{"formula": "LiCaCl3", "sg": "R3c, No. 161", "case": "neutral Va_Ca, 40-atom simulation cell", "xc": "DSH", "calculated largest eigenvalue gap in the neighborhood of the Fermi level [eV]": 6.846, "calculated occupied-unoccupied gap [eV]": 1.334, "cell spin magnetic moment [μB]": 2, "highest spin magnetic moment among all atomic sites [μB]": 0.425}